formula & symmetry & system & method & remark & top zone-centre optical mode [cm-1] \\
\hline
zinc metastannate (ZnSnO$_3$) & No. 8 & - & SevenNet-l3i5 (machine-learned potential) & without LO-TO splitting & 644 \\
Sb2Te3 & - & sheet, -1.5% biaxial strain in its plane & PBEsol & without LO-TO splitting & 185 \\
Al$_2$Ga$_3$P$_5$ & No. 160 & at the lattice parameters of Ga$_3$Al$_2$As$_5$ & PBE & without LO-TO splitting & 397 \\
hcp lithium metal & - & [11$\bar{2}$0], [1$\bar{1}$00] shear strain component = +5.4% & PET-OMat-S (machine-learned potential) & without LO-TO splitting & 320 \\